Calculated properties

1. InAl7N8 (space group Cm), S on N's site, an ordered alloy, on the 2a site with 4 Al neighbours at a mean 1.94 Å: HSE06 shortest S–Al bond length, q = +1 2.25 Å, displacement of S from the lattice site in charge state +1 0.07 Å
2. aluminium nitride, sulfur on the nitrogen site: DD-RSH-CAM shortest S–Al bond length, q = +1 2.21 Å, displacement of S from the lattice site in charge state +1 0.05 Å, shortest S–Al bond length, q = 0 2.21 Å, displacement of S from the lattice site in charge state 0 0.10 Å